| Formula | Space group | System | Functional | Remark | Top optical phonon [cm-1] |
|---|---|---|---|---|---|
| LuFClI | R3m | - | PBEsol+D3(BJ) | without LO-TO splitting | 381 |
| Be5STe4 | R3m | - | HSE06 | without LO-TO splitting | 599 |
| Ti2V3Pd | R-3m | - | MACE-MPA-0 (machine-learned potential) | without LO-TO splitting | 247 |
| MgZn3Se4 | Pm | on the lattice of MgZn3S4 | PBEsol | without LO-TO splitting | 374 |
| MgZnSi2Sb3P | P1 | uniaxial strain ∥ [001]: +1.6%, transverse dimensions constant | HSE06 | without LO-TO splitting | 428 |
| SrFe2S4 (strontium iron sulfide) | I4/m | - | HSE06 | without LO-TO splitting | 395 |
| YNi2Si2 (yttrium nickel silicide) | I4/mmm | - | PET-OMAD-S (machine-learned potential) | without LO-TO splitting | 382 |
| CdHg2ZnTe4 (cadmium mercury zinc telluride) | P3m1 | - | LDA | without LO-TO splitting | 184 |
| intermetallic Zr4Mo4Al3Ga | Amm2 | +1.2% isotropic strain within the (001) plane | PBEsol | without LO-TO splitting | 357 |
| Cd2SnS2Te | P3m1 | - | HSE06 | without LO-TO splitting | 269 |
| Ba2SrO3 (barium strontium oxide) | Immm | - | SevenNet-0 (machine-learned potential) | without LO-TO splitting | 309 |
| HgMg4SSe4 | R3m | - | PET-OMAD-S (machine-learned potential) | without LO-TO splitting | 354 |